Formula	Case	Functional	Remark	Result
perovskite PbTiO3	(001) film at +2% biaxial strain, space group Amm2	PBEsol	not checked against measurements	lowest zone-center optical phonon (20-atom cell, no LO-TO splitting) 38 cm-1; highest zone-center optical phonon (20-atom cell, no LO-TO splitting) 784 cm-1
rock-salt MgO supercell with 8 of its 16 Mg atoms replaced by Be	one quasi-random cell, stress-free, space group P1	PBEsol	not checked against measurements; the rock-salt cell is probably only metastable	lowest zone-center optical phonon (32-atom cell, no LO-TO splitting) 91 cm-1; highest zone-center optical phonon (32-atom cell, no LO-TO splitting) 1046 cm-1
perovskite (SrTiO3)_8 containing 3 substitutional Sn at Ti positions	one quasi-random cell, stress-free, space group P1	PBEsol	not checked against measurements	lowest zone-center optical phonon (40-atom cell, no LO-TO splitting) 37 cm-1; highest zone-center optical phonon (40-atom cell, no LO-TO splitting) 788 cm-1
B/F co-substituted rutile TiO2 (1 Ti-site B and 1 O-site F per 8 f.u.)	lowest arrangement found, stress-free, space group P1	PBEsol	not checked against measurements	lowest zone-center optical phonon (24-atom cell, no LO-TO splitting) 65 cm-1; highest zone-center optical phonon (24-atom cell, no LO-TO splitting) 1200 cm-1
rutile TiO2	(100) film strained 25% of the way to the lattice of RhO2, space group Pnn2	PBEsol	not checked against measurements	lowest zone-center optical phonon (24-atom cell, no LO-TO splitting) 23 cm-1; highest zone-center optical phonon (24-atom cell, no LO-TO splitting) 797 cm-1
anatase TiO2 with 3 Ge for Ti in 8 formula units	one quasi-random cell, stress-free, space group P2	PBEsol	not checked against measurements	lowest zone-center optical phonon (24-atom cell, no LO-TO splitting) 72 cm-1; highest zone-center optical phonon (24-atom cell, no LO-TO splitting) 805 cm-1
perovskite SrTiO3 with 2 interstitial H and 1 Sr vacancy in 4 formula units	lowest arrangement found, stress-free, space group Cm	PBEsol	not checked against measurements	lowest zone-center optical phonon (21-atom cell, no LO-TO splitting) 68 cm-1; highest zone-center optical phonon (21-atom cell, no LO-TO splitting) 3613 cm-1
anatase TiO2 co-doped with 1 Ga and 1 Ta on Ti sites per 16 formula units	lowest arrangement found, stress-free, space group Pmm2	PBEsol	not checked against measurements	lowest zone-center optical phonon (48-atom cell, no LO-TO splitting) 65 cm-1; highest zone-center optical phonon (48-atom cell, no LO-TO splitting) 856 cm-1
SrHfO3 (perovskite, 8 f.u.) with Sc-for-Hf substitution (×2) and O vacancy (×1)	lowest arrangement found, stress-free, space group Pm	PBEsol	not checked against measurements	lowest zone-center optical phonon (39-atom cell, no LO-TO splitting) 57 cm-1; highest zone-center optical phonon (39-atom cell, no LO-TO splitting) 804 cm-1
perovskite-type SrZrO3	(110) film at 0% biaxial strain, space group P-1	PBEsol	not checked against measurements	lowest zone-center optical phonon (20-atom cell, no LO-TO splitting) 95 cm-1; highest zone-center optical phonon (20-atom cell, no LO-TO splitting) 777 cm-1
perovskite SrTiO3 with 1 Al for Ti and 1 Ta for Ti in 8 formula units	lowest arrangement found, stress-free, space group Pm	PBEsol	not checked against measurements	lowest zone-center optical phonon (40-atom cell, no LO-TO splitting) 51 cm-1; highest zone-center optical phonon (40-atom cell, no LO-TO splitting) 855 cm-1
perovskite (BaTiO3)_8 containing 3 substitutional Hf at Ti positions	one quasi-random cell, stress-free, space group Cm	PBEsol	not checked against measurements	lowest zone-center optical phonon (40-atom cell, no LO-TO splitting) 86 cm-1; highest zone-center optical phonon (40-atom cell, no LO-TO splitting) 849 cm-1
superlattice of alternating rutile TiO2 and SiO2 layers in the (001) orientation	3 and 1 cation planes in turn, stress-free, space group Amm2	PBEsol	not checked against measurements	lowest zone-center optical phonon (12-atom cell, no LO-TO splitting) 114 cm-1; highest zone-center optical phonon (12-atom cell, no LO-TO splitting) 822 cm-1
rutile cell of 12 TiO2 formula units with 1 Ti replaced with Pb and 1 O atom removed	lowest arrangement found, stress-free, space group Pm	PBEsol	not checked against measurements; the rutile cell is partly reconstructed; the rutile cell can't hold a distortion that may lower it	lowest zone-center optical phonon (35-atom cell, no LO-TO splitting) 48 cm-1; highest zone-center optical phonon (35-atom cell, no LO-TO splitting) 863 cm-1
layered perovskite Sr3Ti2O7 (Ruddlesden-Popper type) with Hf occupying 1 of the Ti sites in every 2 formula units	stress-free, space group C2	PBEsol	not checked against measurements; its symmetry isn't settled	lowest zone-center optical phonon (24-atom cell, no LO-TO splitting) 17 cm-1; highest zone-center optical phonon (24-atom cell, no LO-TO splitting) 832 cm-1
Al-doped anatase TiO2 with 2 Al substituting for Ti and 1 oxygen vacancy per 8 formula units	one quasi-random cell, stress-free, space group P-1	PBEsol	not checked against measurements; the anatase cell is partly reconstructed	lowest zone-center optical phonon (23-atom cell, no LO-TO splitting) 66 cm-1; highest zone-center optical phonon (23-atom cell, no LO-TO splitting) 939 cm-1